With HSE, we obtain for Zn on Si's site in 4H-SiC in P63mc (4H polytype, charge 0, spin 1, on the hexagonal site of Si, about Cs symmetry, nucleus: C with 4 Si at 1.89 to 1.90 Å, 5.43 Å from the atom with the most spin, mean of 2 alike) an isotropic ¹³C hyperfine coupling a of 4.94 MHz, an axial ¹³C hyperfine coupling b (A∥ = a + 2b) of 4.22 MHz, a net spin on the atom (in its Voronoi cell) of 0.073 electrons, a net s spin on the atom (in its PAW sphere) of 0.003 electrons and a net p spin on the atom (in its PAW sphere) of 0.045 electrons.
Calculations on tricarbonyl(cycloheptatriene)molybdenum adsorbed on a full inhibitor layer of acetic acid (bound by AcOH + OH* → C2H3O2* + H2O; 5.4 per nm²), less one molecule per cell, on amorphous Al2O3 with 7.2 OH per nm² (1.11 nm² cell) with transition-state theory on HSE06-D3(BJ)//r²SCAN+rVV10 (remark: not checked against measurements; one patch of a glass that a learned potential made; the reference layer relaxed to a lower form; the slab has a lower form; with estimated vibrations) yield a Arrhenius activation energy of molecular desorption (250 °C) of 0.80 eV, a log10 of the rate constant of molecular desorption in s⁻¹ (150 °C) of 8.4, a log10 of the rate constant of molecular desorption in s⁻¹ (250 °C) of 10.2 and a log10 of the rate constant of molecular desorption in s⁻¹ (350 °C) of 11.4.
Calculations on the reaction Si-C + H2O → Si-OH + H-C of one molecule with one Si-C bond in amorphous silicon oxycarbide with 9% C and no H (modelled as Si42C10O64) (at one 1.89 Å bond picked as typical, with the attacked Si bonded to 3 O and 1 C, and the leaving C to 4 Si at angles of 107°, 114° and 117° to the bond) with PBE0-D3(BJ) on r²SCAN+rVV10 geometries (remark: the same calculation in r2SCAN+rVV10 missed its lab check on reaction energies; the glass is a bond-switching model) yield a reaction energy (from the free gas and the empty glass, negative if favourable) of 0.86 eV.
With GGA-PBEsol, we obtain for gallium nitride in No. 186 (wurtzite, under hydrostatic tensile stress) a hydrostatic tensile stress (at 12% mean linear strain) of 29.4 GPa and a hydrostatic tensile stress (at 12.5% mean linear strain) of 29.5 GPa.
With transition-state theory on r²SCAN+rVV10 (no better than guessing on published processes), we obtain for the initial uptake of MoCl5 after the inhibitor butanal (100 Pa; a full layer wherever it stays) on bare Mo(110) versus methylated amorphous SiO2 (a model of SiOCH), with 2.8 Si-CH3 and 1.4 OH per nm² (precursor at 10 Pa) (remark: this method missed its lab check on sticking probabilities; first steps on ideal surfaces, not a film's selectivity; one patch of a glass that a learned potential made; the limits are for a further step that takes 1 s or no time; the slab may have a lower form; this approach missed its lab check on selectivity; uptake on Mo(110) is rough) a lower limit of log10 of the uptake rate on Mo(110) over that on SiOCH (400 °C) of 1.0, a lower limit of log10 of the uptake rate on Mo(110) over that on SiOCH (550 °C) of -1.6, a upper limit of log10 of the uptake rate on Mo(110) over that on SiOCH (400 °C) of 2.2 and a upper limit of log10 of the uptake rate on Mo(110) over that on SiOCH (550 °C) of 1.9.
With r²SCAN, we obtain for β-Ga2O3 (C2/m) with Ta on 1.67% of the Ga sites (6.3×10²⁰ cm⁻³) (periodic array of neutral dopants, site beside 6 O, at the undoped r2SCAN lattice, no spin-orbit coupling) (remark: the same calculation in HSE06 missed its lab check) a calculated change in the band gap on doping (between the host-like band edges) of 0.031 eV.
With CCSD(T)//PBE0-D3(BJ), we obtain for the gas-phase reaction SiClI3 → SiClI + I2 (remark: not checked against measurements) a reaction enthalpy at 298 K of 281.3 kJ/mol.
Calculations on gaseous BF3(PMe3) (name: trifluoro(trimethylphosphine)boron) with binary-encounter-Bethe (BEB) theory on Hartree-Fock orbitals with an ωB97M-V threshold (remark: not checked against measurements) yield a total electron-impact ionization cross section at 100 eV of 14.8 Å², a total electron-impact ionization cross section at 200 eV of 12.6 Å², a total electron-impact ionization cross section at 500 eV of 7.79 Å² and a total electron-impact ionization cross section at 1000 eV of 4.83 Å².
With r²SCAN, we obtain for an H atom (neighbours Ga at 1.55 Å (which has 3 O), Zn at 1.98 Å (4 O); nearest O at 2.41 and 2.62 Å) at an O vacancy holding one H (charge 0; as H on metal; the missing O was bonded to 2 In, 1 Ga and 1 Zn; nearest metals In at 1.7 Å, In at 1.8 Å, Ga at 2.5 Å, Zn at 2.6 Å and Zn at 3.2 Å) in amorphous InGaZnO_x (In/Ga/Zn molar ratio 2/1/3) (remark: not checked against measurements; a learned potential made the glass; this form is never the stable one in HSE06) an isotropic ¹H hyperfine coupling of 37.1 MHz, a principal ¹H hyperfine value (smallest in size) of 34.8 MHz, a principal ¹H hyperfine value (middle in size) of 35.5 MHz and a principal ¹H hyperfine value (largest in size) of 40.9 MHz.
Calculations on a Ga atom (bonded to 4 O; to 5 O without the defect; 2.70 Å from the defect) at an O vacancy (charge +2; the missing O was bonded to 1 In, 1 Ga and 2 Zn; nearest metals Zn at 1.8 Å, Zn at 1.8 Å, Ga at 2.7 Å, In at 3.0 Å and Zn at 3.0 Å) in InGaZnO4 (amorphous, quench rate = 3 K/ps) with r²SCAN (remark: not checked against measurements; a learned potential made the glass; includes a lasting rearrangement of the glass; without the cell's charged background, about 0.2 eV higher per unit of positive charge; with the core hole its sign may differ) yield an initial-state Ga 1s binding-energy shift (relative to its element's mean in the defect-free film) of 0.54 eV and an initial-state Ga 1s binding-energy shift (relative to the same atom without the defect) of 0.32 eV.
With r²SCAN, we obtain for tin-doped R3m InGaZnO4 with a dopant concentration of 1.4×10²¹ cm⁻³ (11.1% of the indium sites) (host crystal with unmixed Ga and Zn layers at its undoped r2SCAN lattice constants, regularly spaced neutral dopants, without spin-orbit effects) (remark: not checked against measurements) a Fermi level above the conduction band edge of 1.334 eV.
Calculations on the gas-phase reaction Ca(NMe2)2 → CaH(NMe2) + MeN=CH2 with r²SCAN-D4//PBE0-D3(BJ) (remark: not checked against measurements) yield a reaction enthalpy at 298 K of 170.8 kJ/mol.
With DD-PBE0 on HSE06 geometries, we obtain for the fluorine-vacancy pair (FO–VIn) in bixbyite indium oxide (charge -1, spin 1/2, on the In site with 6 O at a mean 2.19 Å, about C1 symmetry, nucleus: In with 6 O at 2.08 to 2.22 Å, 2.17 Å from the atom with the most spin) (remark: this charge is never the stable one; the isotropic part lacks core polarization) an isotropic ¹¹⁵In hyperfine coupling a of -104 MHz and an axial ¹¹⁵In hyperfine coupling b (A∥ = a + 2b) of -2.99 MHz.
Calculations on CH2NC(CH3)NCH2 adsorbate on Ni-terminated δ-Ni2Si(100) (lattice axes b < a < c) with rev-vdW-DF2 (remark: this method missed its lab check) yield a formation energy (against CH4(g), NH3(g) and H2(g)) of 4.23 eV.
With B3LYP-D4/C-PCM, we obtain for the second transition state in the aqueous cleavage of the Si-O bond of SiF3-OAs(OH)2 (a cluster model of arsenic-doped oxide) by F⁻ (3 further explicit waters, etchant at 1 mol/L, associative path; at this point: Si-O forms) a Si-O distance (bond to the leaving group) of 1.694 Å, a magnitude of the imaginary frequency of 89 cm-1, a Si-O distance (forming bond) of 2.900 Å and an angle between the forming bond and the bond to the leaving group of 76 degrees.
Calculations on the coincidence interface of Si-terminated CoSi2(111) with Si-terminated 3C-SiC(111) (coincidence-site match of 9:13 surface cells, θ = 13.9°, SiC strain 1.5%, 1.5%) with r²SCAN+rVV10 (remark: not checked against measurements; an idealized interface) yield a work of cleaving inside the CoSi2, leaving its interfacial layer attached of 3.57 J/m².